Simulation summary

Experiment gives ScAlO3 (orthorhombic perovskite, Pnma) a bulk modulus of 232 GPa (298 K). scandium aluminate in No. 155 was studied in DFT-r2SCAN, where its bulk modulus equals 219 GPa.